DFT results

fluorinated rutile SnO$_{2}$(110) surface with F coverage of 9.3 nm⁻², reaction Sn* + 4 F* + SiH4(g) → Sn vacancy + SnHF3(g) + SiH3F(g) at a top Sn atom (originally bonded to 5 O and 1 F), surface area of 1.29 nm² per cell | HSE06-D3(BJ)//r2SCAN+rVV10 (remark: r2SCAN+rVV10 missed its lab check on which materials etch; sensitive to the slab's thickness) | overall reaction energy, normalized per atom removed 4.67 eV
an isolated pair of neutral Ni and Te atoms, lowest electronic state found, classical scattering by the repulsive part of the potential, Te striking Ni at rest, by laboratory energy | scalar-relativistic r2SCAN (remark: not checked against measurements) | nuclear stopping cross-section ε$_{n}$ at an incident energy of 317 eV 590 eV Å² | nuclear stopping cross-section ε$_{n}$ at an incident energy of 952 eV 1140 eV Å² | nuclear stopping cross-section ε$_{n}$ at an incident energy of 3174 eV 2090 eV Å² | nuclear stopping cross-section ε$_{n}$ at an incident energy of 9522 eV 3330 eV Å²
LaPdGa$_{6}$ (space group P4/mmm), relaxed using the r2SCAN functional | r2SCAN + Boltzmann transport with a constant mean free path (remark: this method missed its lab check; so anisotropic that a polycrystal's value can lie far from the mean) | low-field ordinary Hall constant at 295 K for a field applied along the a direction (positive if hole-like) 8.21 ×10⁻¹⁰ m³/C | low-field ordinary Hall coefficient R$_{H}$ at 295 K for B ∥ c 3.16 ×10⁻¹⁰ m³/C | ordinary Hall coefficient R$_{0}$ in the weak-field limit at 295 K, averaged over directions (negative for electron-like carriers) 6.53 ×10⁻¹⁰ m³/C
phosphorus on the Al sublattice at the Σ3 (111)[1$\bar{1}$0] symmetric tilt grain boundary in NiAl with the CsCl structure, solute coverage 1.76 atoms/nm² | DFT-PBEsol (remark: not checked against measurements) | E$_{seg}$ at the most stable site vs. the same site type in bulk NiAl (negative if bound) -0.52 eV
gas-phase dissociation ZnEt(OiPr)⁻ → ZnEt + OiPr⁻ | ωB97M-V//ωB97X-D3(BJ) (remark: not checked against measurements; the ion is at best metastable) | dissociation energy (T = 0 K) 1.90 eV
free-standing HfO$_{2}$ slab (parent phase: polar orthorhombic Pca21, orientation: (001), cation layers: 6), bulk P ∥ c, 1×2 cell, 1 × [F⁻(ads) on the +P face, substitutional F_O on the −P face] per 52 Å² cell | PBEsol on r2SCAN+rVV10 geometries (remark: not checked against measurements; includes the effect of the field from its faces' net charge; rough, as the bare film leaves this phase) | per-pair energy of placing charges on the bare film's surfaces by reaction with HF and elimination of H$_{2}$O (negative means energetically favourable) -0.005 eV
zinc and silicon co-doped zinc blende GaN, 25 at.% Zn and 25 at.% Si on the cation sublattice, zero pressure, one Ga$_{24}$Zn$_{12}$Si$_{12}$N$_{48}$ SQS | r2SCAN+rVV10 (remark: not checked against measurements) | unit-cell dimension a 4.424 Å
surface reaction Mo(NH$_{2}$)Cl$_{4}$(ads) → Mo(NH$_{2}$)Cl$_{3}$(ads) + Cl(ads) on the Mo/N-terminated (001) plane of β-Mo$_{2}$N | RPBE//rev-vdW-DF2 (remark: this method puts whole depositions too far uphill) | reaction energy with each species adsorbed separately -0.51 eV
amorphous InZnO_x (In/Zn = 1/2), O atom (bonded to 3 In and 1 Zn; 3.30 Å from the defect) at an O vacancy holding two H (charge +2; as one H on metal and a hydroxyl; the missing O was bonded to 2 In and 2 Zn; nearest metals Zn at 1.9 Å, In at 2.0 Å, In at 2.3 Å, Zn at 3.0 Å and Zn at 3.5 Å) | LAK on r2SCAN geometries (remark: such values missed their lab check; a learned potential made the glass) | NQCC C_Q for ¹⁷O 2.34 MHz
V_O in a-In-Ga-Zn-O (In:Ga:Zn = 1:2:1), 171-atom model no. 4 | HISS (remark: a learned potential made the glass; not checked against measurements) | energy of the conduction band minimum relative to the (+2/0) transition level, between each charge state's most favourable site -0.07 eV
amorphous InZnO_x (In/Zn = 2/1), H that isn't a hydroxyl's at interstitial H (charge 0; with a neutral H atom or a hole on O) | LAK on r2SCAN geometries (remark: a learned potential made the glass; such forms are almost never the stable ones; most sites ionize in HSE06) | isotropic part of the hydrogen-1 hyperfine tensor averaged over 4 sites 823 MHz | lowest of 4 site values of the isotropic ¹H hyperfine parameter 745 MHz | maximum isotropic ¹H hyperfine coupling constant over 4 sites 957 MHz | 1σ spread in A$_{iso}$(¹H) across 4 sites 94 MHz
Rh (space group Fm$\bar{3}$m), substitutional Ir impurity | PBEsol on r2SCAN geometries (remark: not checked against measurements) | heat of solution of Ir from bulk iridium -0.09 eV
Cu2ScAl (space group Fm-3m), (110) top surface, current along [1-10], single crystal with fully diffuse surfaces | r2SCAN + a Boltzmann size-effect model (remark: not checked against measurements; its bulk resistivity comes from a calculation that missed its lab check) | 295 K resistivity of a square nanowire, 5 nm × 5 nm cross-section 42.3 μΩ·cm | 295 K resistivity of a square nanowire, 10 nm × 10 nm cross-section 27.2 μΩ·cm | 295 K resistivity of a square nanowire, 20 nm × 20 nm cross-section 19.8 μΩ·cm
(31-41) twin boundary in WC-type WC | DFT (r2SCAN) (remark: not checked against measurements) | excess energy of the grain boundary per unit area 3.717 J/m2 | excess volume per unit area 0.20 Å
Al7BN8 (space group Cm), Si on Al's site, an ordered alloy, on the 4b site with 4 N neighbours at a mean 1.88 Å, in the growth that favours it most, with chemical potentials relative to the elements of 0 eV for Si and -1.02 eV for Al | r2SCAN with HSE06 band edges (remark: a lower state may be missing; the host itself is unstable; the chemical potentials are unsure; not checked against measurements) | formation energy at the VBM for charge state +1 -3.51 eV | midgap formation energy -0.97 eV
gaseous Ga(MeCp)Me, name: methyl(methylcyclopentadienyl)gallium | ωB97M-V//ωB97X-D3(BJ) | Ga-centred 4s character of the orbital holding the additional electron in the structurally rearranged anion 35 % | Ga-centred 4p character of the orbital holding the additional electron in the structurally rearranged anion 27 % | C-centred 2p character of the orbital holding the additional electron in the structurally rearranged anion 26 % | C-centred 2s character of the orbital holding the additional electron in the structurally rearranged anion 4 % | attached-electron orbital fraction outside the space of occupied free-atom shells at the rearranged anion geometry 4 % | excess-electron orbital RMS radius, rearranged anion 2.0 Å
diamond-cubic Ge (space group Fd-3m), Ag on Ge's site, with the pure elements as reservoirs | r2SCAN with HSE06 band edges (remark: an unsure finite-size correction; not checked against measurements) | midgap formation energy 1.98 eV | energetically most favorable charge state, Fermi level halfway between VBM and CBM -1 e
quartz (SiO$_{2}$) (space group P3$_{2}$21), F interstitial paired with the H interstitial, charge +1, spin 1/2, about C1 symmetry, nucleus: F with 1 Si at 1.63 Å, part of the defect, 2.08 Å from the atom with the most spin | hybrid DFT (HSE06) (remark: HSE06, which gave the structure, may spread the hole too far) | site spin magnetisation (Voronoi-cell integration) 0.136 electrons | s-projected spin magnetization within the atom's PAW sphere 0.003 electrons | atomic p spin population ρ$_{p}$ (PAW sphere) 0.131 electrons
Si(111), with one H on each top Si atom, ordered monolayer of the alkene C10H20 (Si-H* + R-CH=CH2 → Si-CH2CH2R*, R = octyl), 3.91 molecules per nm², 2 per cell | rev-vdW-DF2 (remark: not checked against measurements) | grafting energy per molecule from the vapour onto the ungrafted surface (favourable when negative) -2.02 eV | grafting energy per unit area from the vapour onto the ungrafted surface (negative = favourable) -7.9 eV/nm²
aqueous cleavage of the Si-H bond of Si(OSiH3)3-H (a cluster model of silicon's native oxide) by water, in neat water with 3 additional explicit waters, associative route | r2SCAN-D4/SMD//B3LYP-D4 (remark: this method missed its lab check; the change with temperature is unreliable) | log10(k$_{Eyring}$/s⁻¹) per bond at 80 °C in pure water -1.6 | log10(k$_{Eyring}$/s⁻¹) per bond at 160 °C in pure water -0.6
low-density amorphous structure of InGaZnO$_{4}$ at 4.75 grams per cubic centimetre, O atom (bonded to 1 In and 2 Ga; 3.76 Å from the defect) at an O vacancy (charge +2; the missing O was bonded to 1 In, 1 Ga and 1 Zn; nearest metals Zn at 2.0 Å, In at 2.3 Å, Ga at 2.9 Å, Zn at 3.2 Å and Ga at 3.3 Å) | DFT (r2SCAN) (remark: not checked against measurements; a learned potential made the glass; without the cell's charged background, about 0.2 eV higher per unit of positive charge; with the core hole its sign may differ) | initial-state chemical shift of the O 1s binding energy from its mean in the defect-free film 0.21 eV | O 1s BE shift (initial state only, same atom, defective minus pristine) 0.41 eV
reaction Si$_{2}$H$_{6}$* + Br* → SiH$_{3}$SiH$_{2}$* + HBr* on Si-terminated NbSi$_{2}$(10$\bar{1}$2) | harmonic transition-state theory on rev-vdW-DF2 (remark: this method missed its lab check on barriers) | log10 of the forward rate constant in site⁻¹ s⁻¹ at 200 °C and unit coverages -1.8 | log10 of the forward rate constant in site⁻¹ s⁻¹ at 300 °C and unit coverages 0.9 | log10 of the forward rate constant in site⁻¹ s⁻¹ at 400 °C and unit coverages 2.9 | log10 of the reverse rate constant in s⁻¹ at 300 °C, per site at unit coverages 7.1
regular arsenic-arsenic bond near the interface of Al$_{2}$O$_{3}$ with the arsenic-terminated (001) face of In$_{0.5}$Ga$_{0.5}$As, 1.2 Å into the In0.5Ga0.5As from interface 1, the upper As-terminated (001) face of In0.5Ga0.5As against Al2O3, total charge 0, reaction: among the atoms of As-As + H2, a step that breaks As-As and H-H and forms As-H and As-H | RPBE (remark: one path at one site in one model; not checked against measurements) | energy of the reaction-path starting point relative to the neutral site and H$_{2}$ at infinite separation 0.51 eV | energy change from the isolated neutral site and gaseous H$_{2}$ to the final state 0.91 eV
amorphous In-Ga-Zn oxide (In:Ga:Zn = 1:3:2), In atom (bonded to 5 O; 3.99 Å from the defect) at an O vacancy (charge 0; the missing O was bonded to 1 In, 1 Ga and 1 Zn; nearest metals Ga at 1.4 Å, Zn at 1.6 Å, In at 2.4 Å, Ga at 3.1 Å and In at 3.4 Å) | HSE06 on r2SCAN geometries (remark: such values missed their lab check, which had only other elements; a learned potential made the glass) | quadrupole coupling constant C_Q of ¹¹⁵In 203 MHz
electron-impact ion-pair formation from gas-phase CH$_{2}$FCH$_{2}$ giving C$_{2}$H$_{4}$⁺ and F⁻, parent molecule: 2-fluoroethyl radical | PBE0-D3(BJ)//ωB97X-D3(BJ) (remark: not checked against measurements) | thermochemical reaction threshold ΔE(0 K) 9.14 eV
amorphous GaZnO_x (Ga/Zn = 1/5), O atom (bonded to 1 Ga and 2 Zn; 2.90 Å from the defect) at an O vacancy (charge 0; the missing O was bonded to 1 Ga and 2 Zn; nearest metals Ga at 1.6 Å, Zn at 1.6 Å, Zn at 1.7 Å, Zn at 3.2 Å and Ga at 3.3 Å) | HSE06 on r2SCAN geometries (remark: such values missed their lab check; a learned potential made the glass) | NQCC C_Q for ¹⁷O 4.80 MHz
outward diffusion of O at the Ru(10-10) surface, 1.4 O atoms/nm², from its most stable site up to 2.15 Å deep to that on the surface | r2SCAN+rVV10 + harmonic transition-state theory on rescaled rev-vdW-DF2 geometries and vibrations | log₁₀(k/s⁻¹) at 200 °C 11.8 | log₁₀(k/s⁻¹) at 300 °C 12.0 | log₁₀(k/s⁻¹) at 400 °C 12.2
Mo (space group Im-3m), Sn on Mo's site at the coherent twin boundary on (112) | RPBE on r2SCAN geometries (remark: not checked against measurements) | segregation energy at the site closest to the fault plane (negative = bound) -0.210 eV
amorphous Si$_{3}$N$_{4}$ with surface densities of 4.3 NH$_{2}$ and 4.3 NH per nm², reaction N-H* + MoCl5 → N-MoCl4* + HCl at a full inhibitor layer of octylphosphonic acid (bound by OctPO3H2 + NH2* → PC8H18O3* + NH3; 4.3 per nm²), less one molecule per cell,, A = 1.16 nm² per cell | optB88-vdW//r2SCAN+rVV10 (remark: not checked against measurements; a higher saddle may lie on the way; from a constrained structure, not a true saddle; its edge-sharing tetrahedra may be unusually reactive; one patch of a glass that a learned potential made; the reference layer relaxed to a lower form; the slab has a lower form) | apparent barrier (transition state vs. separated reactants) 2.89 eV | transition-state energy relative to the adsorbed state 3.60 eV | change in transition-state energy on inhibition, inhibited minus uninhibited, most favourable site on each surface 3.91 eV
interstitial H at the metastable form of the coincidence interface of C54 TiSi2(001) with N-terminated wurtzite AlN(000-1), solute coverage of one atom per 0.79 nm², surface unit cells matched 4:9, relative rotation 0.1°, 2.5% and 1.9% strain on AlN, a < b < c setting | DFT-PBEsol (remark: the same calculation in r2SCAN missed its lab check; an idealized interface, with no sites tried inside the AlN; the clean interface may be only metastable; the conductor would break within itself first; includes a transfer of charge that parted faces wouldn't have) | Rice-Wang change in work of separation per solute atom, solute on the AlN fracture surface (negative if embrittling) -2.12 eV
HfSiO$_{4}$ (space group I4$_{1}$/amd), Zn substitutional on Si | hybrid DFT (HSE06) (remark: this charge state isn't settled) | shortest Zn–O bond length, q = 0 1.80 Å | displacement of Zn from the lattice site in charge state 0 0.06 Å | shortest Zn–O bond length, q = -1 1.82 Å | displacement of Zn from the lattice site in charge state -1 0.00 Å | shortest Zn–O bond length, q = -2 1.85 Å | displacement of Zn from the lattice site in charge state -2 0.00 Å
surface reaction WO$_{2}$(CH$_{3}$)Cl(ads) + H(ads) → WO$_{2}$Cl(ads) + CH$_{4}$(ads) on W(110) | optB88-vdW//rev-vdW-DF2 (remark: this method puts whole depositions too far uphill) | reaction energy with each species adsorbed separately 0.34 eV